SrZn2 (space group P6/mmm)
functional: DFT-r2SCAN
ε_2 at 0.5 eV excluding the intraband (Drude) term: 38
ε_2 at 0.75 eV excluding the intraband (Drude) term: 13
ε_2 at 1 eV excluding the intraband (Drude) term: 16
ε_2 at 1.25 eV excluding the intraband (Drude) term: 17
ε_2 at 1.5 eV excluding the intraband (Drude) term: 16
ε_2 at 2 eV excluding the intraband (Drude) term: 6.0

VPd5P (space group P4/mmm)
functional: DFT-r2SCAN
ε_2 at 3 eV excluding the intraband (Drude) term: 16
ε_2 at 5 eV excluding the intraband (Drude) term: 6.9

Ba2SrMg (space group P4/mmm)
functional: DFT-r2SCAN
ε_2 at 0.5 eV excluding the intraband (Drude) term: 35
ε_2 at 0.75 eV excluding the intraband (Drude) term: 33
ε_2 at 1 eV excluding the intraband (Drude) term: 27
ε_2 at 1.25 eV excluding the intraband (Drude) term: 19
ε_2 at 1.5 eV excluding the intraband (Drude) term: 13
ε_2 at 2 eV excluding the intraband (Drude) term: 6.0

Sr2Zn3Ga5 (space group P-4m2)
functional: DFT-r2SCAN
ε_2 at 3 eV excluding the intraband (Drude) term: 17
ε_2 at 5 eV excluding the intraband (Drude) term: 5.3

Hf2IrB2 (space group P4/mbm)
functional: DFT-r2SCAN
ε_2 at 3 eV excluding the intraband (Drude) term: 14
ε_2 at 5 eV excluding the intraband (Drude) term: 11

Ti3Nb2Ir (space group Cmmm)
functional: DFT-r2SCAN
ε_2 at 3 eV excluding the intraband (Drude) term: 18
ε_2 at 5 eV excluding the intraband (Drude) term: 11

SrIn (space group Cmcm)
functional: DFT-r2SCAN
ε_2 at 3 eV excluding the intraband (Drude) term: 5.7
ε_2 at 5 eV excluding the intraband (Drude) term: 4.6

Ba3Ga2 (space group C2/c)
functional: DFT-r2SCAN
ε_2 at 0.5 eV excluding the intraband (Drude) term: 32
ε_2 at 0.75 eV excluding the intraband (Drude) term: 27
ε_2 at 1 eV excluding the intraband (Drude) term: 28
ε_2 at 1.25 eV excluding the intraband (Drude) term: 28
ε_2 at 1.5 eV excluding the intraband (Drude) term: 21
ε_2 at 2 eV excluding the intraband (Drude) term: 13

CaIr3Ge2 (space group P6/mmm)
functional: DFT-r2SCAN
ε_2 at 3 eV excluding the intraband (Drude) term: 7.8
ε_2 at 5 eV excluding the intraband (Drude) term: 6.4

Ta6Mo (space group R-3m)
functional: DFT-r2SCAN
ε_2 at 3 eV excluding the intraband (Drude) term: 17
ε_2 at 5 eV excluding the intraband (Drude) term: 17

La12Ir6Sn (space group Im-3)
functional: DFT-r2SCAN
ε_2 at 3 eV excluding the intraband (Drude) term: 12
ε_2 at 5 eV excluding the intraband (Drude) term: 7.6

epsilon-Cu3Sn (space group Cmcm)
functional: DFT-r2SCAN
ε_2 at 0.5 eV excluding the intraband (Drude) term: 67
ε_2 at 0.75 eV excluding the intraband (Drude) term: 30
ε_2 at 1 eV excluding the intraband (Drude) term: 13
ε_2 at 1.25 eV excluding the intraband (Drude) term: 8.0
ε_2 at 1.5 eV excluding the intraband (Drude) term: 7.9
ε_2 at 2 eV excluding the intraband (Drude) term: 17

ScMgAg3 (space group Cmcm)
functional: DFT-r2SCAN
ε_2 at 0.5 eV excluding the intraband (Drude) term: 68
ε_2 at 0.75 eV excluding the intraband (Drude) term: 43
ε_2 at 1 eV excluding the intraband (Drude) term: 43
ε_2 at 1.25 eV excluding the intraband (Drude) term: 23
ε_2 at 1.5 eV excluding the intraband (Drude) term: 16
ε_2 at 2 eV excluding the intraband (Drude) term: 12

Ba3PdCu (space group P21/m)
functional: DFT-r2SCAN
ε_2 at 3 eV excluding the intraband (Drude) term: 7.8
ε_2 at 5 eV excluding the intraband (Drude) term: 2.5

SrMgAgAu2 (space group I-4m2)
functional: DFT-r2SCAN
ε_2 at 3 eV excluding the intraband (Drude) term: 4.1
ε_2 at 5 eV excluding the intraband (Drude) term: 4.1

Ca2MgZnBi4 (space group I-4m2)
functional: r2SCAN+rVV10
ε_2 at 3 eV excluding the intraband (Drude) term: 22
ε_2 at 5 eV excluding the intraband (Drude) term: 6.5